DFT results

At the PBEsol level, the (100) surface of La2PtGa (space group P21/m) (11.4 Å film) shows a surface energy γ of 0.93 J/m^2.

According to PBEsol, the (100) surface plane of BaMgAl2Si (space group Imm2) (t_film = 9.0 Å) has a surface energy γ of 0.78 J/m^2.

According to optPBE-vdW, the (010) surface plane of Sn5HgSe6 (space group C2/m) (t_film = 12.5 Å) (remark: doubtful: it includes the strain energy of another functional's geometry) has a surface energy γ of 0.34 J/m^2.

At the PET-OMat-S (machine-learned potential) level, the (110) surface plane of IrNiSi (space group F-43m) (t_film = 11.5 Å) shows a surface energy γ of 2.01 J/m^2.

According to optB88-vdW, the (11-20) surface plane of Hf2TaC2N (space group P3m1) (t_film = 8.0 Å) (remark: doubtful: it includes the strain energy of another functional's geometry) has a surface energy γ of 3.47 J/m^2.

At the r2SCAN level, the (11-20) surface plane of CaBSi (space group P-6m2) (t_film = 10.6 Å) shows a surface energy γ of 1.51 J/m^2.

According to PET-OMAD-S (machine-learned potential), the (010) surface plane of PtAu4Ag (space group Cmc21) (t_film = 14.8 Å) (remark: doubtful: the cells may differ in a second way, such as a distortion that only some of them made, so their differences needn't come from the stated change) has a surface energy γ of 1.08 J/m^2.

According to PBEsol, the (11-20) surface plane of HCoOCl (space group P63mc) (t_film = 4.9 Å) has a surface energy γ of 0.25 J/m^2.